{"formula": "reactant complex (RC) for the ligand-exchange reaction ScCl3 + BBr3 → ScBrCl2 + BBr2Cl in the gas phase", "case": "singlet", "xc": "ωB97X-D3(BJ)", "d(B–Cl) for the bond formed by the reaction [Å]": 3.21, "boron-chlorine bond order from Mayer analysis for the bond that the reaction forms": 0.06}
{"formula": "gaseous AsH2Cl", "case": "name: chloroarsine", "xc": "binary-encounter-Bethe (BEB) theory on G0W0 levels//ωB97X-D3(BJ)", "remark": "not checked against measurements", "total ionisation cross section σ_ion for 100 eV electrons [Å²]": 7.81, "total ionisation cross section σ_ion for 200 eV electrons [Å²]": 5.82, "total ionisation cross section σ_ion for 500 eV electrons [Å²]": 3.24, "total ionisation cross section σ_ion for 1000 eV electrons [Å²]": 1.92}
{"formula": "hydroxylated m-ZrO2(001) surface at a bridging OH coverage of 7.5 nm⁻²", "case": "band of the antisymmetric C-H stretch of CH3 bonded to Si (6 modes per cell) at the reacting site after the step O-H* + SiMe3(NMe2) → O-SiMe3* + HNMe2, 1.1 nm² cell", "xc": "PBEsol", "remark": "the product may have lower forms", "average length of the stretching bonds [Å]": 1.104}
{"formula": "hydroxylated α-Al2O3(0001) (5.1 terminal OH/nm², 5.1 bridging OH/nm²)", "case": "Cl atom (in BCl2; bonded to B; one of 2 alike) of reacted BCl3 (split into BCl2 (on O) and Cl (on Al)), coverage 0.73 per nm²", "xc": "HSE06 ΔSCF on r2SCAN+rVV10 geometries", "remark": "its lab check passed, but had no case like this; other products may be lower", "EB(Cl 2p3/2) (adsorbate-free surface E_vac = 0, calibrated to one experimental line) [eV]": 204.88}
{"formula": "ZnO", "case": "O-site As, net spin 1 μB at charge +4 and 0 μB at charge +3", "xc": "HISS", "remark": "it has rearranged away from the named sites; one charge is never the lowest (negative U); the same atoms are lower as another defect; an unsure charge correction; such values missed their lab check", "vertical optical emission energy, conduction band to defect, charge +4 before capture [eV]": 1.48, "vertical excitation energy from the VBM to the defect level, initial charge state +4 [eV]": 1.98}
{"formula": "c-In2O3", "case": "In-site Hg, on the In site with 6 O neighbours at a mean 2.19 Å, net spin 1 μB at charge 0 and 0 μB at charge -1", "xc": "DD-r2SCAN", "remark": "the host also self-traps holes; such values missed their lab check", "vertical emission energy for radiative capture of a hole by the defect in charge state -1 [eV]": 1.15, "vertical excitation energy from the VBM to the defect level, initial charge state 0 [eV]": 2.90}
{"formula": "interstitial F near the a-HfO2/a-InGaZn4O7 interface", "case": "0.4 Å into the amorphous InGaZn4O7 from interface 2, bonded to 2 Hf at charge +1, bonded to 1 Hf at charge -1", "xc": "HSE06", "remark": "one site in one model; the defect moves or rebonds away from this site; this method missed its lab check", "isotropic part of the 17O hyperfine tensor at the atom with the largest spin, charge state 0 [MHz]": -40.7}
{"formula": "single F adatom on monolayer WS2", "xc": "PBEsol", "remark": "not checked against measurements", "adsorption energy relative to the free atom (negative = bound) [eV]": -1.829}
{"formula": "fragmentation of surface-bound Co(CH2CHCH2)(CO)3 into Co(CO)3 and CH2CHCH2 adsorbates on Si-terminated CoSi2(111) after preadsorption of 6.1 × 10¹⁴ Co atoms/cm²", "case": "1.49 nm² cell", "xc": "optB88-vdW//rev-vdW-DF2", "remark": "the same calculation in rev-vdW-DF2 missed its lab check on clean surfaces' barriers; a bond is so stretched that an adsorbate may be little more than its pieces; the barrier may be far too high, as the path may not begin at the reactant's lowest pose; a lower path, on which other bonds change too, may exist; only an estimate, as no saddle converged", "forward activation barrier from the adsorbed reactant [eV]": 1.06}
{"formula": "protonolysis reaction GaHF2(g) + H2(g) → GaH2F(g) + HF(g)", "xc": "transition-state theory with Eckart tunneling on PBE0-D3(BJ)//ωB97X-D3(BJ)", "remark": "the same calculation in ωB97M-V missed its lab check on rates", "log10(k∞/cm³ molecule⁻¹ s⁻¹) at 100 °C": -24.6, "log10(k∞/cm³ molecule⁻¹ s⁻¹) at 200 °C": -21.9, "log10(k∞/cm³ molecule⁻¹ s⁻¹) at 300 °C": -20.1, "log10(k∞/cm³ molecule⁻¹ s⁻¹) at 400 °C": -18.8}
{"formula": "gas-phase dissociative ionization e⁻ + SiMe3(hfac) → SiMe2(hfac) + CH3⁺ + 2 e⁻", "case": "hfac: hexafluoroacetylacetonato", "xc": "r2SCAN-D4//ωB97X-D3(BJ)", "remark": "not checked against measurements", "minimum energy thermochemically required for the reaction at 0 K [eV]": 11.34}
{"formula": "Ge DB backed by three Ge atoms near the Ge(111)/GeO2 interface", "case": "0.9 Å into the Ge from interface 2, total charge 0, reaction: Ge• + H2 → Ge-H + H", "xc": "RPBE", "remark": "one path at one site in one model; the released atom ends up bonded, not free; not checked against measurements", "forward activation energy [eV]": 1.59, "back-reaction barrier, Eb,rev [eV]": 0.86, "total-energy change from initial to final state [eV]": 0.73}